Calculated properties

compound, symmetry, system, method, remark, result
Cu, No. 225, "freestanding 1.14 nm thick membrane with (110) surface orientation, made, 9 atomic layers thick, top surface covered by an ordered hydrogen overlayer at 5.5 atoms nm⁻²", PBEsol on rescaled r²SCAN geometries, -, density of states at the Fermi energy per conductor atom 0.332 states/(eV atom)
Ga2O3 with an amorphous structure, -, "O atom (bonded to 3 Ga; 2.20 Å from the defect) at an O vacancy holding two H (charge 0; as two H on metals; the missing O was bonded to 3 Ga; nearest metals Ga at 1.6 Å, Ga at 2.0 Å, Ga at 2.1 Å, Ga at 3.0 Å and Ga at 3.6 Å)", r²SCAN, such values missed their lab check; a learned potential made the glass, ¹⁷O NMR quadrupolar coupling parameter C_Q 6.08 MHz; asymmetry parameter η of the electric field gradient tensor 0.08
diamond-cubic Ge, -, "C-vacancy complex, at the measured lattice, charge -2, spin 1, about Cs symmetry, nucleus: C with 3 Ge at 1.99 to 2.00 Å, part of the defect and with the most spin", r²SCAN on HSE06 geometries, -, ∫(ρ↑ − ρ↓) dV over the atom's Voronoi cell 0.578 electrons
InGaZnO4 with an amorphous structure, -, "Ga atom (with a share of the trapped electrons; neighbours O at 1.86, 1.91 and 1.95 Å; nearest metal Ga at 2.54 Å; 1.65 Å from the defect) at an O vacancy holding one H (charge -1; as H on metal; the missing O was bonded to 1 In and 2 Ga; nearest metals Ga at 1.7 Å, Ga at 1.8 Å, In at 2.4 Å, Zn at 2.8 Å and Zn at 3.2 Å)", r²SCAN ΔSCF, "not checked against measurements; a learned potential made the glass; metals trap two of the electrons, and in HSE06 such forms are almost never as stable as charge +1; without the cell's charged background, about 0.2 eV higher per unit of positive charge", Ga 2p core-level binding energy shift relative to the Ga average in the defect-free film -0.70 eV